Simulation summary

According to r2SCAN+rVV10, a surface Hf atom (bonded to 6 O; 0.8 Å below the adsorbate-free surface's top heavy atom) beside intact adsorbed SiH4 on bare monoclinic-phase HfO2 (001) substrate (coverage 0.95 × 10¹⁴ cm⁻²) (remark: the surface is metastable, as it has a lower form; at best metastable, as a reacted form is lower; a bond of the surface opens) has a Hf-O bond length (min) of 2.03 Å and a longest Hf–O bond length of 2.21 Å.